Simulation summary

With BEEF-vdW, on RPBE's structures, we obtain for the (001) surface of Ta3Ru5B2 (space group P4/mbm) (slab: large) an adsorption energy of CO by BEEF-vdW of -3.24 eV.
With BEEF-vdW, on RPBE's structures, we obtain for the Hf1 Sb1 Zr1 (001) surface (space group No. 139) (slab: large) an adsorption energy of CO by BEEF-vdW of -1.07 eV.
Calculations on the C3 Ta2 Zr1 (01-12) surface (space group No. 164) (slab: large) with BEEF-vdW, on RPBE's structures yield an adsorption energy of CO by BEEF-vdW of -0.76 eV.
With BEEF-vdW, on RPBE's structures, we obtain for the C14 TaV<sub>2</sub> (10-10) surface (slab: large) an adsorption energy of CO by BEEF-vdW of -2.78 eV.
With BEEF-vdW, on RPBE's structures, we obtain for the (311) surface of TaRuB (space group Pmma) an adsorption energy of CO by BEEF-vdW of -1.84 eV.
With BEEF-vdW, on RPBE's structures, we obtain for the Hf1 N1 Zr4 (20-1) surface (space group No. 15) (slab: large) an adsorption energy of CO by BEEF-vdW of -3.09 eV.
With BEEF-vdW, on RPBE's structures, we obtain for the Hf1 Zr7 (0001) surface (space group No. 187) (slab: large) an adsorption energy of CO by BEEF-vdW of -2.69 eV.
Calculations on the Hf1 N6 Zr4 (001) surface (space group No. 63) with BEEF-vdW, on RPBE's structures yield an adsorption energy of CO by BEEF-vdW of -0.76 eV.